Simulation summary

compound & system & theory & remark & ground-state Bader charge of O [e] & Bader charge on core-ionised O, counting the hole's positive charge [e] & screening electrons gained by the adsorbate with the core hole (Bader count, which overstates charge transfer) & difference between the highest and lowest initial-state O 1s shifts of like atoms [eV] \\
\hline
dried amorphous SiO$_{2}$ surface with strained, exposed Si and a free OH density of 1.4 nm⁻² & O atom (in C6H15O3Si; bonded to C and Si; one of 2 alike) of reacted Si(OEt)4 (split into C6H15O3Si (on O) and C2H5O (on Si)), adsorbed at an areal density of 0.69/nm² & r²SCAN on r²SCAN+rVV10 geometries & one small patch, and a learned potential made the glass; the surface is metastable, as it has a lower form; other products may be lower & -1.39 & -0.79 & 0.09 & 0.18 \\